Calculated properties

Mo₄S₃SeTe₄ (P3m1) | sX-LDA | calculated Eg: 0.0 eV
In₂Ga₂SbTe₃ (Imm2) | PBEsol | calculated Eg: 0.0 eV